| compound | case | theory | remark | result |
|---|---|---|---|---|
| bare W(110) | reaction HfCp(OMe)3 → C8H13HfO3* + H* (by C-H scission; HfCp(OMe)3 = (cyclopentadienyl)trimethoxohafnium) at a full inhibitor layer of (dimethylamino)trimethylsilane (bound by SiMe3(NMe2) → SiC5H14N* + ½ H2; 2.0 per nm²), less one molecule per cell,, 1.48 nm² cell, gas at 10 Pa | transition-state theory on r²SCAN+rVV10 | not checked against measurements; other bonds change too; with estimated vibrations | log10 of the net rate per site in s⁻¹, ignoring competing reactions (150 °C) 4.0; log10 of the net rate per site in s⁻¹, ignoring competing reactions (250 °C) 4.1; log10 of the net rate per site in s⁻¹, ignoring competing reactions (350 °C) 4.1 |
| (2×2)-O/Ru(0001) with 1/4 ML of O at hcp sites | reaction Hf(NEtMe)4 → C12H31HfN4* + H* (by C-H scission, on the surface's metal atoms; Hf(NEtMe)4 = tetrakis(ethylmethylamido)hafnium), cell footprint 1.01 nm², gas pressure set to 10 Pa | transition-state theory on rev-vdW-DF2//r²SCAN+rVV10 | this method missed its lab check on sticking probabilities; assumes that the H is carried off; crowded by its periodic images; with estimated vibrations | log10 of the net rate per site in s⁻¹, ignoring competing reactions (150 °C) 4.1; log10 of the net rate per site in s⁻¹, ignoring competing reactions (250 °C) 4.1; log10 of the net rate per site in s⁻¹, ignoring competing reactions (350 °C) 4.0; log10 of the net rate per site in s⁻¹, ignoring competing reactions (450 °C) 4.0 |
| a-Al2O3 slab with 7.2 surface OH per nm² | reaction MoCl5 → MoCl4* + Cl* at a full inhibitor layer of hexanethiol (bound by HexSH + OH* → C6H13S* + H2O; 4.5 per nm²), cell footprint 1.11 nm², gas pressure set to 10 Pa | transition-state theory on rev-vdW-DF2//r²SCAN+rVV10 | not checked against measurements; a higher saddle may lie on the way; a surface atom is drawn up, over an unknown barrier; an unconfirmed saddle; one patch of a glass that a learned potential made; the product can fall back, so it assumes a further step that takes 1 s; the slab has a lower form; with estimated vibrations | log10 of the net rate per site in s⁻¹, ignoring competing reactions (250 °C) -25.7; log10 of the net rate per site in s⁻¹, ignoring competing reactions (400 °C) -23.1; log10 of the net rate per site in s⁻¹, ignoring competing reactions (550 °C) -21.4 |
| amorphous Si3N4 surface with 4.3 NH2 nm⁻² and 4.3 NH nm⁻² | reaction NH2* + MeSO3H → O3SMe* + NH3 (MeSO3H = methanesulfonic acid), cell footprint 1.16 nm², gas pressure set to 10 Pa | transition-state theory on HSE06-D3(BJ)//r²SCAN+rVV10 | r2SCAN+rVV10 missed its lab check on sticking probabilities; its edge-sharing tetrahedra may be unusually reactive; one patch of a glass that a learned potential made; the slab has a lower form | log10 of the net rate per site in s⁻¹, ignoring competing reactions (150 °C) 4.3; log10 of the net rate per site in s⁻¹, ignoring competing reactions (250 °C) 3.8; log10 of the net rate per site in s⁻¹, ignoring competing reactions (350 °C) 3.2; log10 of the net rate per site in s⁻¹, ignoring competing reactions (450 °C) 2.6 |
| model SiOCH: methylated a-SiO2, 2.8 Si-CH3 nm⁻², 1.4 OH nm⁻² | reaction [C4H9O3P]H* + Hf(NMe2)4 → [C4H9O3P]Hf(NMe2)3* + HNMe2 (Hf(NMe2)4 = tetrakis(dimethylamido)hafnium) at a full inhibitor layer of butylphosphonic acid (bound by BuPO3H2 + OH* → PC4H10O3* + H2O; 0.7 per nm²), cell footprint 1.45 nm², gas pressure set to 10 Pa | transition-state theory on HSE06-D3(BJ)//r²SCAN+rVV10 | not checked against measurements; from a constrained structure, not a true saddle; one patch of a glass that a learned potential made; the slab may have a lower form; with estimated vibrations | log10 of the net rate per site in s⁻¹, ignoring competing reactions (150 °C) 4.1; log10 of the net rate per site in s⁻¹, ignoring competing reactions (250 °C) 3.9; log10 of the net rate per site in s⁻¹, ignoring competing reactions (350 °C) 2.9 |
| a-HfO2 slab with 6.7 surface OH per nm² | reaction [CH3S]* + HfCp(NMe2)3 → NMe2* + [CH3S]Hf(C5H5)(NMe2)2 (HfCp(NMe2)3 = (cyclopentadienyl)tris(dimethylamido)hafnium) at a full inhibitor layer of methanethiol (bound by MeSH + OH* → CH3S* + H2O; 3.3 per nm²), cell footprint 1.19 nm², gas pressure set to 10 Pa | transition-state theory on r²SCAN+rVV10 | not checked against measurements; from a constrained structure, not a true saddle; one patch of a glass that a learned potential made; the true top may be higher; with estimated vibrations | log10 of the net rate per site in s⁻¹, ignoring competing reactions (150 °C) -2.9; log10 of the net rate per site in s⁻¹, ignoring competing reactions (250 °C) -3.8; log10 of the net rate per site in s⁻¹, ignoring competing reactions (350 °C) -4.3 |
| a-TiO2 slab with 4.1 surface OH per nm² | reaction O-H* + HfCl4 → O-HfCl3* + HCl at a full inhibitor layer of butylphosphonic acid (bound by BuPO3H2 + OH* → PC4H10O3* + H2O; 3.4 per nm²), cell footprint 1.46 nm², gas pressure set to 10 Pa | transition-state theory on rev-vdW-DF2//r²SCAN+rVV10 | not checked against measurements; a surface atom is drawn up, over an unknown barrier; from a constrained structure, not a true saddle; one patch of a glass that a learned potential made; other bonds change too; with estimated vibrations | log10 of the net rate per site in s⁻¹, ignoring competing reactions (150 °C) -24.0; log10 of the net rate per site in s⁻¹, ignoring competing reactions (250 °C) -17.5; log10 of the net rate per site in s⁻¹, ignoring competing reactions (350 °C) -14.6 |
| clean TiN(100) surface | reaction C4H9S* → C4H9* + S* at a full inhibitor layer of butanethiol (bound by BuSH → C4H9S* + ½ H2; 5.6 per nm²), A = 1.78 nm² per cell | transition-state theory on rev-vdW-DF2//r²SCAN+rVV10 | r2SCAN+rVV10 missed its lab check on layers' densities and losses; the loss may only thin the layer; the product can fall back, so it assumes a further step that takes 1 s; the products may lie far above their lowest places | log10 of the net rate per site in s⁻¹, ignoring competing reactions (150 °C) -26.4; log10 of the net rate per site in s⁻¹, ignoring competing reactions (250 °C) -21.3; log10 of the net rate per site in s⁻¹, ignoring competing reactions (350 °C) -17.8; log10 of the net rate per site in s⁻¹, ignoring competing reactions (450 °C) -15.3 |
| clean (110) surface of molybdenum | reaction MoO2Cl2 → MoOCl2* + O* at a full inhibitor layer of 3-hexyne (bound by hexyne → C6H9* + ½ H2; 3.3 per nm²), cell footprint 1.54 nm², gas pressure set to 10 Pa | transition-state theory on optB88-vdW//r²SCAN+rVV10 | not checked against measurements; from a constrained structure, not a true saddle; other bonds change too; the adsorbed precursor is ionized, so this holds only at about one per cell; the top may be a constrained point on the way into the layer; with estimated vibrations | log10 of the net rate per site in s⁻¹, ignoring competing reactions (250 °C) -5.0; log10 of the net rate per site in s⁻¹, ignoring competing reactions (400 °C) -4.0; log10 of the net rate per site in s⁻¹, ignoring competing reactions (550 °C) -3.4 |